Calculated properties

formula; symmetry; system; functional; remark; result
H2CdO2; P-3m1; In substituting for Cd, under +1% of biaxial strain in the (0001) plane (on the ordered crystal's own axes), 1 in 6; rev-vdW-DF2; -; "lattice constant a 3.578 Å; cell length c 4.634 Å; ⟨d⟩ from the doped site to its 6 NNs 2.235 Å; change in cell volume per atom 1.284 %"
ordered InGa0.5Al0.5O3; R3; Cd_Al, 1-in-4 replacement; PET-OMat-S (machine-learned potential); -; ΔE_sub 5.85 eV
CrMoN6W4; P1; -; PET-OMat-S (machine-learned potential); -; "vt (polycrystal) 3.171 km s⁻¹; Debye temperature from elastic constants 490.5 K"
ordered Sn0.5Ge0.5Se; Pmc21; two-dimensional (2D) nanosheet, 1 ML; LDA; doubtful; electron affinity χ 4.02 eV
ordered W0.5Mo0.5N; P3m1; Nb_W (site 2 of 2), 1-in-8 replacement; PBE+rVV10L; -; density of states N(E) averaged over approximately EF ± 0.4 eV 0.408 states/eV per atom
ordered In0.5Ga0.5Se0.5Te0.5; P3m1; two-dimensional (2D) nanosheet, 1 ML; PBE+D3(BJ); -; energy of cleavage 0.19 J/m2
(0001)-oriented rhenium surface; P63/mmc; 4.5 Å thin film; r2SCAN; doubtful: it includes the strain energy of another functional's geometry; surface formation energy 2.71 J/m2
Zn4SnSiO8; I-4; neutral H interstitial, 28-atom cell, from the pure elements; PBEsol; -; ΔEf 0.42 eV
Nowotny–Juza lithium zinc arsenide; -; -; PBE; -; mean atomic volume 17.7 A^3/atom
cubic Ag2O; Pn-3m; (111) surface, 8.1 Å film; r2SCAN; -; ionisation energy 5.16 eV
(100)-oriented KMnP surface; P4/nmm; 5.7 Å thin film; PBE; not the ground state; E_vac − EF 2.84 eV
CeLaO2Te; I4mm; -; HSE06; -; magnetic moment per atom 0.20 μB per atom
Cr4Fe3N2Ru; I4/mmm; -; PBE; doubtful; "density of states N(E) averaged over approximately EF ± 0.4 eV 1.014 states/eV per atom; degree of spin polarisation around EF -12.16 %; maximum atom-resolved spin moment 2.516 μ_B"
Zr3CP; R3c; -; PET-OMAD-S (machine-learned potential); -; bulk modulus K 147 GPa
Mg3Cd; P63/mmc; (0001) surface, 7.6 Å film; PBEsol; doubtful; density of states at the Fermi level 0.354 states/eV per atom
zirconium(III) nitride; P63/mmc; P_N, 25% P-doped; rSCAN; -; density of states N(E) averaged over approximately EF ± 0.4 eV 0.225 states/eV per atom